Computed values

## CsRbCa2As2 (space group P4mm)
r2SCAN+rVV10 results
magnitude of the Rb quadrupole coupling constant: 5.36 MHz
highest Rb NQR frequency: 2.68 MHz
zz component of the Ca electric-field-gradient tensor in its principal axis system: 2.22 ×10²¹ V/m²
electric field gradient asymmetry η at the calcium nucleus: 0.06
magnitude of the Ca quadrupole coupling constant: 2.19 MHz
highest Ca NQR frequency: 0.469 MHz

## NaAg3S2 (space group Fd-3m)
r2SCAN shifted to the HSE06 gap results
long-wavelength refractive index: 2.59
electronic contribution to the dielectric constant: 6.72
index of refraction at 589 nm: 2.87
E_onset (direct absorption, α = 1/μm): 2.44 eV
computed excess of the optical onset over the energy gap: 0.49 eV
E_onset (direct absorption, α = 10/μm): 2.89 eV

## Ba2Hf7O16 (space group R-3)
r2SCAN results
energy spacing of the two uppermost valence bands: 0.02 eV

## Hf2Pd9In (space group P4/mmm)
r2SCAN results
reflectivity at 450 nm: 63 %
reflectivity at 550 nm: 60 %
reflectivity at 633 nm: 59 %
reflectivity at 650 nm: 59 %

## C14H28CoNa2O20 (space group P-1)
r2SCAN+U+rVV10 results
band gap pressure coefficient: -43.2 meV/GPa
computed band gap volume deformation potential: 1.08 eV
computed rate of change of the minimum vertical gap with the natural logarithm of volume: 0.37 eV
inverse volume compressibility: 24.9 GPa

## C8H10N14O4 (space group P-1)
r2SCAN+rVV10 results
stiffness coefficient c24: 0.3 GPa
stiffness coefficient c25: -0.1 GPa
stiffness coefficient c26: -1.1 GPa
stiffness coefficient c34: -11.7 GPa
stiffness coefficient c35: -6.4 GPa
stiffness coefficient c36: 0.2 GPa

## Hf2CuAs (space group P21/m)
r2SCAN results
D(E_F): 0.52 per eV per atom

## BiAuF6 (space group P41212)
r2SCAN results
electron mass m* in the basal (ab) plane: 27 mₑ
m_e*[001]: 41 mₑ

## HfFeRh4Zn2 (space group P4/mmm)
r2SCAN results
Hf 5d partial density of states at the Fermi level per eV per Hf atom: 0.20
Fe 3d partial density of states at the Fermi level per eV per Fe atom: 0.15
Rh 4d partial density of states at the Fermi level per eV per Rh atom: 0.13
Zn 3d partial density of states at the Fermi level per eV per Zn atom: 0.006

## Na3Y2InO6 (space group C2/m)
r2SCAN shifted to the HSE06 gap results
E_onset (direct absorption, α = 1/μm): 4.91 eV
computed excess of the optical onset over the energy gap: 0.16 eV
E_onset (direct absorption, α = 10/μm): 5.39 eV
direct absorption coefficient at 589 nm: 0.00 per μm
theoretical maximum power conversion efficiency of a 0.5 μm thick solar cell from direct absorption: 0.0 %

## Ge2MoF8 (space group P-1)
r2SCAN+U+rVV10 results
in-plane electron effective mass: 9.0 mₑ
electron DOS effective mass: 4.4 mₑ
CB effective density of states at 300 K: 2.4e+20 cm^-3
energy separation to the next conduction band of the same spin: 2.03 eV
energy distance to the bottom of the conduction band of opposite spin: 1.06 eV
valence-band hole effective mass: 5.3 mₑ

## Y3Sb2S (space group Immm)
r2SCAN+rVV10 results
absorption cross section per particle volume (C_abs/V) for a small sphere immersed in water, 400 to 700 nm: 12 μm²/μm³
absorption cross section per particle volume (C_abs/V) for a small sphere immersed in water, 700 to 1350 nm: 13 μm²/μm³

## Y2GeTe4 (space group C2/m)
r2SCAN+rVV10 results
nearest-neighbour bond length d(Ge–Te): 2.99 Å
nearest-neighbour bond length d(Y–Te): 3.01 Å

## TiNiZnAl (space group F-43m)
r2SCAN results
average volume of titanium atoms by Bader partitioning: 10.2 Å3
average volume of nickel atoms by Bader partitioning: 18.1 Å3
average volume of zinc atoms by Bader partitioning: 16.7 Å3
average volume of aluminum atoms by Bader partitioning: 8.8 Å3

## WMoO4 (space group Cmmm)
HSE06 results
computed E_gap: 0.25 eV

## SrCeBr6 (space group C2/c)
r2SCAN + spin-orbit coupling results
spin-orbit-induced spin splitting in the valence band: 0.00 meV
valence-band spin-splitting constant: 0.00 eV Å
spin splitting of the conduction band: 0.00 meV
spin-splitting strength α in the conduction band: 0.00 eV Å

## CoPt3Cu2 (space group Cmmm)
r2SCAN results
average volume per atom: 13.5 A^3/atom

## AgZn5Al4 (space group C2/m)
r2SCAN results
D(E_F): 0.29 per eV per atom

## HfV(PO4)3 (space group R3c)
r2SCAN results
electron effective mass: 5.10 mₑ

## Pd5Au4Zn (space group P4/mmm)
r2SCAN results
average interband ε₂ between 800 and 2500 nm: 27

## Ca2(O2)Br3 (space group C2/m)
r2SCAN+rVV10 results
average volume per atom: 23.4 A^3/atom

## YRhPt2Ge2 (space group P-3m1)
r2SCAN results
unscreened Drude plasma energy: 5.29 eV
minimum unscreened plasma energy over polarizations: 3.03 eV
lowest volume plasmon energy E_p: 14.93 eV
negative of the ratio of the real to the imaginary part of the permittivity at 633 nm: 0.35
total solar absorptance of an opaque surface: 41 %
visible light transmission (VLT) through a 10 nm film: 34 %

## Rb3Ca2F7 (space group I4/mmm)
r2SCAN results
energy spacing of the two uppermost valence bands: 0.00 eV

## SmZnSn (space group P63/mmc)
r2SCAN results
elastic shear modulus: 49.3 GPa
Young's modulus E: 119 GPa
Poisson ratio: 0.21
ρ: 7.72 g/cm³
inverse volume compressibility: 66.8 GPa
universal elastic anisotropy index: 0.50